Cs₂MgPbS₄ (I4̄2m, tetragonal)
functional: PBEsol
minimum optical phonon frequency ω_min at the Γ point (imaginary modes negative): 47.23 cm-1
ε∞ (isotropic average): 5.005
long-wavelength index of refraction (isotropic average): 2.237

ScSbO₄ (I4₁/a, tetragonal)
functional: HSE06
minimum optical phonon frequency ω_min at the Γ point (imaginary modes negative): -81.68 cm-1

ordered InP₀.₄As₀.₆ (Cm, monoclinic), at 3 GPa
functional: HSE06
minimum optical phonon frequency ω_min at the Γ point (imaginary modes negative): 50.48 cm-1

B19 TiAu martensite, +1.5% biaxial strain in the (001) plane
functional: r²SCAN
minimum optical phonon frequency ω_min at the Γ point (imaginary modes negative): 69.45 cm-1

Sc₂GeTe (P6₃/mmc, hexagonal), +1.2% uniaxial strain along [11-20]
functional: r²SCAN
minimum optical phonon frequency ω_min at the Γ point (imaginary modes negative): 76.50 cm-1

HfNb₅ (Cmmm, orthorhombic), at 7.5 GPa
functional: PBEsol
minimum optical phonon frequency ω_min at the Γ point (imaginary modes negative): 92.76 cm-1

BaSrGaGe (Amm2, orthorhombic)
functional: PET-OMat-S (machine-learned potential)
minimum optical phonon frequency ω_min at the Γ point (imaginary modes negative): 75.92 cm-1

Pb₇Ge₉ (P3m1, trigonal)
functional: HSE06
minimum optical phonon frequency ω_min at the Γ point (imaginary modes negative): 15.14 cm-1

CsTlInNbTe4 (I222)
functional: r²SCAN
minimum optical phonon frequency ω_min at the Γ point (imaginary modes negative): 19.02 cm-1
ε∞ (isotropic average): 7.866
long-wavelength index of refraction (isotropic average): 2.805

orthorhombic PtSi (Pnma, orthorhombic), +6.75% shear strain between [010] and [100]
functional: PBEsol
minimum optical phonon frequency ω_min at the Γ point (imaginary modes negative): 16.77 cm-1

BaTiO3 (Amm2)
functional: r²SCAN
minimum optical phonon frequency ω_min at the Γ point (imaginary modes negative): -74.12 cm-1
ε∞ (isotropic average): 5.295
long-wavelength index of refraction (isotropic average): 2.301
experimental value: refractive index 2.395 (orthorhombic, at 589 nm, least principal value); BaTiO3 (P4mm): electronic permittivity 5.8 (square of refractive index)

Pb₂TiSnO₆ (P4mm, tetragonal)
functional: MACE-MPA-0 (machine-learned potential)
minimum optical phonon frequency ω_min at the Γ point (imaginary modes negative): -96.87 cm-1

TiGe₃C₄ (P3m1, trigonal)
functional: PBEsol
minimum optical phonon frequency ω_min at the Γ point (imaginary modes negative): 97.89 cm-1
ε∞ (isotropic average): 10.60
long-wavelength index of refraction (isotropic average): 3.255

TiCuRhGa (F4̄3m, cubic)
functional: PBEsol
minimum optical phonon frequency ω_min at the Γ point (imaginary modes negative): 115.7 cm-1

LiSrZrAu (F-43m)
functional: PBEsol
minimum optical phonon frequency ω_min at the Γ point (imaginary modes negative): 41.91 cm-1

Ti3C (R-3c)
functional: r²SCAN
minimum optical phonon frequency ω_min at the Γ point (imaginary modes negative): -72.30 cm-1

RbLi2InBr5Cl (P1)
functional: PBEsol
minimum optical phonon frequency ω_min at the Γ point (imaginary modes negative): 38.20 cm-1
ε∞ (isotropic average): 3.038
long-wavelength index of refraction (isotropic average): 1.743

CuHg2GaTe3S (Cm), +3.6% biaxial strain in the (001) plane, other dimensions held
functional: PET-OMAD-S+D3(BJ) (machine-learned potential)
minimum optical phonon frequency ω_min at the Γ point (imaginary modes negative): 30.18 cm-1

MoB₃ (R3̄m, rhombohedral), +0.8% biaxial strain in the (0001) plane
functional: CHGNet 0.3.0 (machine-learned potential)
minimum optical phonon frequency ω_min at the Γ point (imaginary modes negative): 157.5 cm-1

MgCdZn₂Te₄ (Amm2, orthorhombic)
functional: PET-OMAD-S (machine-learned potential)
minimum optical phonon frequency ω_min at the Γ point (imaginary modes negative): 12.59 cm-1

Co2Al2Si (P-3m1)
functional: PBEsol
minimum optical phonon frequency ω_min at the Γ point (imaginary modes negative): 229.4 cm-1

CsRbK2OI2 (I4mm)
functional: r²SCAN
minimum optical phonon frequency ω_min at the Γ point (imaginary modes negative): 33.77 cm-1
ε∞ (isotropic average): 2.837
long-wavelength index of refraction (isotropic average): 1.684

Ta₂VPt (P4/mmm, tetragonal)
functional: PBEsol
minimum optical phonon frequency ω_min at the Γ point (imaginary modes negative): 106.0 cm-1

Sc₃Ti₃Ru₂Al₄ (I4/mmm, tetragonal), +6.75% shear strain between [100] and [001]
functional: HSE06
minimum optical phonon frequency ω_min at the Γ point (imaginary modes negative): 119.2 cm-1